[DD-r2SCANH] tetragonal zircon BiVO₄, Co substitutional on Bi, 25% Co: calculated widest DOS gap near the Fermi level E_F = 2.886 eV, calculated energy separation between the highest filled and lowest empty states = 2.886 eV, M_tot per cell = 4 μ_B, largest on-site spin moment = 3.059 μ_B